According to HSE06, Cu2SnS3 [P1] has a theoretical band gap of 0.40 eV.
At the r2SCAN+rVV10 level, AgF6Sb [R-3] shows an energy of formation of -2.24 eV per atom.
At the r2SCAN+U+rVV10 level, Cl3CuMn [R-3] shows a largest atomic moment of 4.49 μB, a magnetisation of 0.00 T and a lead of parallel spins over the best other order of -1 meV per magnetic atom.
At the r2SCAN+rVV10 level, Cl3NaTl2 [I4/mmm] shows an energy of formation of -1.47 eV per atom.
At the r2SCAN+D4 level, Br7H7N2Si3 [P1] shows a density of 2.61 g/cm³.
At the PBE level, Mg2Tb [P6/mmm] shows a bulk modulus of 39 GPa.
At the r2SCAN+rVV10 level, Sn3As4 [P-43m] shows an energy of formation of -0.07 eV per atom.
At the r2SCAN+U level, Cr2FO3 [P1] shows a largest atomic moment of 2.28 μB and a lead of parallel spins over the best other order of 15 meV per magnetic atom.
At the HSEsol level, Cl2RbTl [Pmma] shows a net moment of 0.00 μB per atom.
At the HSE06 level, RbNaIn2O4 [P2/m] shows a theoretical band gap of 3.18 eV.
At the r²SCAN level, Al8Ba3 [Immm] (remark: the magnetic order is undecided) shows a net moment of 0.02 μB per atom.
According to HSE06, BaSeS [Cc] has a theoretical least direct gap of 2.21 eV.
According to PBE, CrGaPt6 [Fm-3m] has an energy of formation of -0.33 eV per atom.
According to r2SCAN+U, rhombohedral pyrochlore Co2La3O14Sb3 has a density of 6.46 g/cm³ and an energy above competing phases of -9 meV/atom.
At the r²SCAN level, FeIr [Pm-3m] shows a shear modulus of 98 GPa and a Young's modulus of 261 GPa.
According to r²SCAN, GaLiO8W2 [P2/c] has an energy of formation of -2.31 eV per atom.